Computed values

Formula; Space group; Case; Method; Remark; Result
Tl4TiO4; I-4; (110) surface; r2SCAN+rVV10; -; surface energy 0.33 J/m^2
Li8Ca5MgSi4N12; P2/m; gap: HSE06, wavelength: 589, thickness: 500; r²SCAN; -; calculated Kane parameter Ep for the transition across the lowest direct bandgap 0.00 eV
wurtzite copper(I) chloride; P6_3mc; -; r2SCAN+rVV10; -; magnetization M 0.00 μ_B/atom
CaPbCdF6; P-3m1; La replacing Ca; a hydrogen-like model (on r2SCAN+rVV10's band mass); a hydrogen-like estimate; "dopant donor ionisation energy from the conduction-band edge calculated with HSE06 0.08 eV; HSE06-calculated depth ΔE of the deepest defect level from the closer of Ec and Ev 0.08 eV"